[GGA-PBEsol] MgHfPt₁₄ (P4/mmm), neutral vacant Pt site (site 1 of 5), calculated in a cell of 32 atoms: density of states N(E) averaged over approximately EF ± 0.4 eV = 1.056 states/eV per atom
[GGA-PBEsol] UNi2Si2 (Fmmm), Ga substituting for Si, 1 in 12: unit-cell edge length a = 5.545 Å, unit cell dimension b = 5.540 Å, cell length c = 9.400 Å, average nearest-neighbor distance at the 5-coordinate dopant site = 2.372 Å, change in average atomic volume = 0.714 %
[GGA-PBEsol] Ni₄Au₂CuAg₂ (C2/m): formation energy per atom = 0.1 eV/atom
[r²SCAN+D3(BJ)] Ca₂Cu₂Ga (C2/c), (100) surface, 13.7-Å-thick slab: density of states N(E) averaged over approximately EF ± 0.2 eV = 0.471 states/eV per atom
[DFT-LDA] In₃Al₃P₅Sb (Cm), neutral vacant Al site (next to 3 P and 1 Sb), 36-atom cell, chemical potentials of the pure elements (remark: doubtful: it includes the strain energy of another functional's geometry): defect formation enthalpy ΔHf = 3.2 eV
[GGA-PBEsol] Na4AlGaF10 (C2/m) (remark: doubtful: it relaxed to a cell whose proportions differ from the given one's by over 8%): hole effective mass mh* harmonically averaged over directions = 3.852 m_0, alloy formation enthalpy from the Immm parent compounds Na₂AlF₅ and Na₂GaF₅ = 0.524 meV atom⁻¹
[HSE] VPt₃Zn₂ (P4/mmm), (110) surface, 7.8-Å-thick slab (remark: doubtful: it includes the strain energy of another functional's geometry): E_surf = 2.0 J/m2
[r²SCAN+D3(BJ)] Ti₂PS₂ (R-3m), nanosheet, 1-layer-thick film: mean NN distance = 2.431 Å, geometric thickness (center to center of the outermost atoms) = 5.727 Å, unit-cell edge length a = 3.438 Å